When gaseous ZnMeCl (name: chloro(methyl)zinc) is calculated with ωB97X-D3(BJ), the Hirshfeld charge on the Zn atom is 0.51 e, the Hirshfeld charge on the methyl ligand is -0.19 e and the Hirshfeld charge on the Cl atom is -0.33 e.

We ran ωB97X-D3(BJ) on gaseous ZnFI⁻ (doublet, anion of: fluoroiodozinc) and found that its Hirshfeld charge on the Zn atom is 0.02 e, its Hirshfeld charge on the F atom is -0.49 e, its Hirshfeld charge on the I atom is -0.53 e, its Hirshfeld spin population on the Zn atom is 0.78, its Hirshfeld spin population on the F atom is 0.06 and its Hirshfeld spin population on the I atom is 0.15.

When gaseous Zn(NCO)⁺ (singlet, cation of: (isocyanato)zinc) is calculated with ωB97X-D3(BJ), the Hirshfeld charge on the Zn atom is 1.12 e and the Hirshfeld charge on the isocyanato ligand is -0.12 e.

When gaseous Zn(OSiMe3)2⁻ (doublet, anion of: bis(trimethylsiloxo)zinc) is calculated with ωB97X-D3(BJ), the Hirshfeld charge on the Zn atom is 0.19 e, the least positive Hirshfeld charge on one trimethylsiloxo ligand is -0.61 e, the most positive Hirshfeld charge on one trimethylsiloxo ligand is -0.58 e, the Hirshfeld spin population on the Zn atom is 0.80, the lowest Hirshfeld spin population on one trimethylsiloxo ligand is 0.08 and the highest Hirshfeld spin population on one trimethylsiloxo ligand is 0.12.

When gaseous ZnH(iPr) (name: hydrido(isopropyl)zinc) is calculated with ωB97X-D3(BJ), the Hirshfeld charge on the Zn atom is 0.43 e, the Hirshfeld charge on the lone H on the central Zn is -0.18 e and the Hirshfeld charge on the isopropyl ligand is -0.25 e.

We ran ωB97X-D3(BJ) on gaseous Zn(SMe)2⁻ (doublet, anion of: bis(methanethiolato)zinc) and found that its Hirshfeld charge on the Zn atom is -0.01 e, its Hirshfeld charge on each methanethiolato ligand is -0.50 e, its Hirshfeld spin population on the Zn atom is 0.74, its lowest Hirshfeld spin population on one methanethiolato ligand is 0.10 and its highest Hirshfeld spin population on one methanethiolato ligand is 0.16.

We ran ωB97X-D3(BJ) on gaseous ZnEt(NCO)⁻ (doublet, anion of: ethyl(isocyanato)zinc) and found that its Hirshfeld charge on the Zn atom is 0.05 e, its Hirshfeld charge on the ethyl ligand is -0.41 e, its Hirshfeld charge on the isocyanato ligand is -0.64 e, its Hirshfeld spin population on the Zn atom is 0.75, its Hirshfeld spin population on the ethyl ligand is 0.16 and its Hirshfeld spin population on the isocyanato ligand is 0.08.

We ran ωB97X-D3(BJ) on gaseous ZnEt2(PMe3)⁺ (doublet, cation of: diethyl(trimethylphosphine)zinc) and found that its Hirshfeld charge on the Zn atom is 0.45 e, its least positive Hirshfeld charge on one ethyl ligand is -0.13 e, its most positive Hirshfeld charge on one ethyl ligand is 0.17 e, its Hirshfeld charge on the trimethylphosphine ligand is 0.52 e, its Hirshfeld spin population on the Zn atom is 0.11 and its lowest Hirshfeld spin population on one ethyl ligand is 0.07.

We ran ωB97X-D3(BJ) on gaseous ZnHF⁺ (doublet, cation of: fluorohydridozinc) and found that its Hirshfeld charge on the Zn atom is 1.00 e, its Hirshfeld charge on the H atom is 0.26 e, its Hirshfeld charge on the F atom is -0.26 e, its Hirshfeld spin population on the Zn atom is 0.26, its Hirshfeld spin population on the H atom is 0.70 and its Hirshfeld spin population on the F atom is 0.04.

We ran ωB97X-D3(BJ) on gaseous ZnEt(tBu)⁻ (doublet, anion of: (tert-butyl)(ethyl)zinc) (remark: the ion is at best metastable) and found that its Hirshfeld charge on the Zn atom is 0.04 e, its Hirshfeld charge on the ethyl ligand is -0.49 e, its Hirshfeld charge on the tert-butyl ligand is -0.55 e, its Hirshfeld spin population on the Zn atom is 0.63, its Hirshfeld spin population on the ethyl ligand is 0.18 and its Hirshfeld spin population on the tert-butyl ligand is 0.19.

When gaseous Zn(CF3)2⁺ (doublet, cation of: bis(trifluoromethyl)zinc) is calculated with ωB97X-D3(BJ), the Hirshfeld charge on the Zn atom is 0.62 e, the least positive Hirshfeld charge on one trifluoromethyl ligand is 0.18 e, the most positive Hirshfeld charge on one trifluoromethyl ligand is 0.19 e, the Hirshfeld spin population on the Zn atom is -0.03, the lowest Hirshfeld spin population on one trifluoromethyl ligand is 0.50 and the highest Hirshfeld spin population on one trifluoromethyl ligand is 0.52.

We ran ωB97X-D3(BJ) on gaseous ZnCl(acac)⁻ (doublet, anion of: (acetylacetonato)chlorozinc) and found that its Hirshfeld charge on the Zn atom is 0.51 e, its Hirshfeld charge on the Cl atom is -0.45 e, its Hirshfeld charge on the acetylacetonato ligand is -1.06 e, its Hirshfeld spin population on the Zn atom is 0.01, its Hirshfeld spin population on the Cl atom is 0.00 and its Hirshfeld spin population on the acetylacetonato ligand is 0.99.